Simulation summary

- monoclinic ZrW2TiC4 [C2/m]: PET-OMAD-S (machine-learned potential) min. optical phonon freq. at Γ (imag. as negative) 121.9 cm⁻¹
- rhombohedral Si3Ge5 [R3m], biaxial ε∥ = -1.5%, (0001) plane: hybrid DFT (HSE06) calculated minimum direct band gap 1.577 eV, E_strain 6.895 meV atom⁻¹, average in-plane stress (tensile positive) -3.289 GPa
- tetragonal MnCo2Al5 [I4/mmm]: MACE-MPA-0 (machine-learned potential) formation energy -0.38 eV atom⁻¹
- rhombohedral NbSnPtTe6 [R3], biaxial ε∥ = +2%, (0001) plane: rVV10 volume 31.1 Å³ per atom